With r²SCAN+rVV10, we obtain for orthorhombic lanthanum gold nitride La$_3$Au$_2$N (No. 63) a net spin moment of 0.00 Bohr magnetons per atom.

Calculations on monoclinic La$_4$Sb$_3$S (No. 13) with r²SCAN+rVV10 yield a net spin moment of 0.00 Bohr magnetons per atom.

With DFT (r2SCAN), we obtain for tetragonal hafnium nickel antimonide Hf$_3$Ni$_4$Sb$_4$ (No. 121) a net spin moment of 0.00 Bohr magnetons per atom.

With DFT (r2SCAN), we obtain for Zr4InN2 (P63/mmc) a net spin moment of 0.00 Bohr magnetons per atom.

Calculations on rhombohedral bismuth magnesium manganese oxide Bi$_2$MgMnO$_6$ (No. 146) with r²SCAN+U yield a net spin moment of 0.00 Bohr magnetons per atom.

With DFT (r2SCAN), we obtain for YAgSn (P63mc) a net spin moment of 0.00 Bohr magnetons per atom.

Calculations on Ti4ON (Fdd2) with DFT (r2SCAN) yield a net spin moment of 0.00 Bohr magnetons per atom.

With DFT (r2SCAN), we obtain for orthorhombic vanadium gallium carbide V$_5$GaC$_2$ (No. 38) a net spin moment of 0.00 Bohr magnetons per atom.

With DFT (r2SCAN), we obtain for cubic titanium rhodium boride Ti$_2$Rh$_6$B (No. 225) a net spin moment of 0.00 Bohr magnetons per atom.

Calculations on theta-Al2O3 (C2/m) with DFT (r2SCAN) yield a net spin moment of 0.00 Bohr magnetons per atom.

With DFT (r2SCAN), we obtain for SbSe2 (C2/m) a net spin moment of 0.00 Bohr magnetons per atom.

Calculations on tetragonal zirconium titanium oxide Zr$_2$TiO$_6$ (No. 136) with hybrid DFT (HSE06) yield a net spin moment of 0.00 Bohr magnetons per atom.